Calculated properties

C diffusion along the Σ5 (310)[001] symmetric tilt grain boundary in bcc Nb
functional: RPBE
remark: the same calculation in r2SCAN missed its lab check
segregation energy from its most stable site in bulk Nb (negative if bound): -1.00 eV